non-crystalline In-Zn oxide of metal composition In:Zn = 5:1, Zn atom (bonded to 3 O; to 4 O without the defect; 1.71 Å from the defect) at an O vacancy (charge 0; the missing O was bonded to 1 In and 2 Zn; nearest metals In at 1.7 Å, Zn at 1.7 Å, Zn at 2.6 Å, In at 3.5 Å and In at 3.6 Å); r2SCAN (remark: not checked against measurements; a learned potential made the glass; with the core hole its sign may differ); initial-state Zn 1s binding-energy shift (relative to its element's mean in the defect-free film) 0.72 eV; initial-state Zn 1s binding-energy shift (relative to the same atom without the defect) 0.83 eV
a-InGaZnO4 model prepared by cooling at 3 K/ps, Ga atom (bonded to 4 O; 2.98 Å from the defect) at interstitial H (charge +1; as a hydroxyl; nearest metals Zn at 2.4 Å, In at 2.7 Å, Zn at 2.9 Å, Ga at 3.0 Å and Zn at 3.0 Å); HSE06 on r2SCAN geometries (remark: such values missed their lab check; a learned potential made the glass; includes a lasting rearrangement of the glass); quadrupole coupling C_Q of ⁷¹Ga -24.6 MHz